First-principles data

| Compound | Space group | System | Method | Result |
|---|---|---|---|---|
| Ge5AsTe4(1 0 1) slab | I4/mmm | outermost layer half a layer of Ge, subsurface Te, Ge, Te, Ge and As | r2SCAN+rVV10 | perpendicular relaxation of the outermost germanium atoms away from the slab's central plane -0.61 Å |
| inverse perovskite Ba3GeO(0 0 1) slab | Pnma | outermost layer 2 Ba, subsurface Ba | r2SCAN+rVV10 | perpendicular relaxation of the outermost barium atoms away from the slab's central plane -0.23 Å |
| Ca10Bi4O3(1 0 1) slab | I4/mmm | outermost layer half a layer of CaO, subsurface Ca, CaO and Ca | r2SCAN+rVV10 | perpendicular relaxation of the outermost calcium atoms away from the slab's central plane 0.20 Å; perpendicular relaxation of the outermost oxygen atoms away from the slab's central plane -0.11 Å |
| Sc6SiS5(1 0 -1) slab | C2/m | outermost layer Sc6SiS5, subsurface Sc6SiS5 | DFT-r2SCAN | perpendicular relaxation of the outermost sulfur atoms away from the slab's central plane 0.08 Å; perpendicular relaxation of the outermost silicon atoms away from the slab's central plane 0.25 Å |
| NiPS(1 0 0) slab | P213 | outermost layer PS, subsurface 2 Ni | DFT-r2SCAN | perpendicular relaxation of the outermost sulfur atoms away from the slab's central plane 0.03 Å; perpendicular relaxation of the outermost phosphorus atoms away from the slab's central plane 0.01 Å |
| Sc2Te3 | Fddd | (010) surface, ending in Sc2Te3 over Sc2Te3 | r2SCAN+rVV10 | perpendicular relaxation of the outermost scandium atoms away from the slab's central plane -0.18 Å |
| Mn2As(1 0 0) slab | P4/nmm | outermost layer Mn2As, subsurface Mn2As | DFT-r2SCAN | perpendicular relaxation of the outermost arsenic atoms away from the slab's central plane 0.08 Å |
| stoiberite (Cu5V2O10) | - | (0 0 1) surface, outermost layer Cu, subsurface 2 O, CuO and CuVO | DFT-r2SCAN | perpendicular relaxation of the outermost copper atoms away from the slab's central plane -0.28 Å |